Task: estimate the r2SCAN on HSE06 geometries result for a Sb(N) center in wurtzite aluminum nitride in P63mc, hexagonal (charge -1, spin 1/2, about Cs symmetry, nucleus: N with 4 Al at 1.86 to 1.93 Å, 1.93 Å from the atom with the most spin) (remark: in a test radical the isotropic part was over 25% off the all-electron value).
Answer: ¹⁴N Fermi contact hyperfine constant 26.7 MHz and nitrogen-14 anisotropic hyperfine parameter (A∥ − a)/2 1.43 MHz